Computed values

## monoclinic BaCa3O12 in C2, monoclinic
r2SCAN meta-GGA results
formation energy from the elements: -1.56 eV/atom

## hexagonal CaRh5 in P6/mmm, hexagonal
RPA@PBEsol results
remark: doubtful: it includes the strain energy of another functional's geometry
formation energy from the elements: 0.01 eV/atom

## trigonal Hf3Br2Cl4 in P3m1, trigonal
SevenNet-0+D3(BJ) (machine-learned potential) results
formation energy from the elements: -1.60 eV/atom

## trigonal Hg2Mg4SeTe5 in P3m1, trigonal
PET-OMAD-S+D3(BJ) (machine-learned potential) results
formation energy from the elements: -0.57 eV/atom

## tetragonal Na5InF8 in I-4, tetragonal
GGA-PBEsol results
formation energy from the elements: -2.64 eV/atom

## orthorhombic Fe4PtNi in Cmmm, orthorhombic
GGA-PBEsol results
formation energy from the elements: -0.04 eV/atom

## rhombohedral KB2BiO6 in R-3, rhombohedral
DFT-LDA results
remark: doubtful: it includes the strain energy of another functional's geometry
formation energy from the elements: -2.10 eV/atom

## ZnGeO3 in Cmcm
PBEsol+D3(BJ) results
remark: doubtful: it includes the strain energy of another functional's geometry
formation energy from the elements: -1.56 eV/atom

## orthorhombic CsPbBr3
r²SCAN-L results
formation energy from the elements: -1.58 eV/atom

## orthorhombic YGeNO2 in I212121, orthorhombic
GGA-PBEsol results
formation energy from the elements: -1.95 eV/atom

## orthorhombic Cu2ZnSiS2Se2 in Fmm2, orthorhombic
GGA-PBEsol results
formation energy from the elements: -0.48 eV/atom

## PtCu in Pm-3m
r2SCAN meta-GGA results
formation energy from the elements: -0.13 eV/atom

## kiddcreekite Cu6SnWS8
r2SCAN meta-GGA results
formation energy from the elements: -0.50 eV/atom

## orthorhombic Sc5AsO4 in Immm, orthorhombic
DFT-LDA results
remark: doubtful: it includes the strain energy of another functional's geometry
formation energy from the elements: -2.76 eV/atom

## cubic NiRu in Pm-3m, cubic
mBEEF results
formation energy from the elements: 0.29 eV/atom

## monoclinic As2InSe4Cl in C2/m, monoclinic
GGA-PBEsol results
formation energy from the elements: -0.29 eV/atom